Calculated properties

Ba2NiPdO6 [R3] was studied in PET-OMat-S (machine-learned potential), where its incompressibility equals 76 GPa.
Within GGA-PBEsol, Au2CuSnTe4 [I-42m] is found to have an incompressibility of 58 GPa.
Within GGA-PBEsol, YRh2Al2 [I4/mmm] is found to have an incompressibility of 131 GPa.
W2Ti3Hf2N7 [R3m] was studied in PET-OMat-S (machine-learned potential), where its incompressibility equals 286 GPa.
CsZnBi [P4/nmm] was studied in GGA-PBEsol, where its incompressibility equals 16 GPa.
Within PET-OMAD-S (machine-learned potential), Cd3Hg2Se5 [Imm2] is found to have an incompressibility of 51 GPa.
Within WC, ZnFe3S4 [P-43m] (remark: not the ground state; doubtful) is found to have an incompressibility of 85 GPa.
Mg2ZrGeN4 [P2/m] was studied in PET-OMat-S (machine-learned potential), where its incompressibility equals 176 GPa.
Within rVV10, Mo4Se2TeS5 [Cm] is found to have an incompressibility of 44 GPa.
Within MACE-MPA-0 (machine-learned potential), Sr2Pd2TeSeO12 [C2] is found to have an incompressibility of 89 GPa.
Within PET-MAD-S 1.6 (machine-learned potential), Cd3PbS4 [Pm-3m] is found to have an incompressibility of 66 GPa.
ScIn2Al2Sb5 [R3m] was studied in PET-OMAD-S (machine-learned potential), where its incompressibility equals 46 GPa.
KLiTlBi [R3m] was studied in r²SCAN, where its incompressibility equals 17 GPa.
Rb2CdGeTe4 [I-42m] was studied in r²SCAN, where its incompressibility equals 18 GPa.
IrTeBr [P3m1] was studied in vdW-DF2, where its incompressibility equals 30 GPa.
Within GGA-PBEsol, RbAgF6 [R-3] is found to have an incompressibility of 15 GPa.
Within GGA-PBEsol, LaPd6Bi [P4/mmm] is found to have an incompressibility of 142 GPa.
KInMo2O8 [P-3m1] was studied in PET-MAD-S 1.6 (machine-learned potential), where its incompressibility equals 38 GPa.
W5Mn [Cmmm] was studied in SevenNet-l3i5 (machine-learned potential), where its incompressibility equals 273 GPa.
ZnH12TeO9 [R3] was studied in GGA-PBEsol, where its incompressibility equals 43 GPa.
Al4B3Sb7 [Imm2] was studied in r²SCAN, where its incompressibility equals 69 GPa.
MgAc2O4 [I4/mmm] was studied in GGA-PBEsol, where its incompressibility equals 142 GPa.
Within PET-OMat-S (machine-learned potential), Co2Pd3Ni3 [Pm] is found to have an incompressibility of 170 GPa.
Ti2ZrC [P63/mmc] (lattice parameters set to Ti2AlC values) was studied in PET-OMat-S (machine-learned potential), where its incompressibility equals 179 GPa.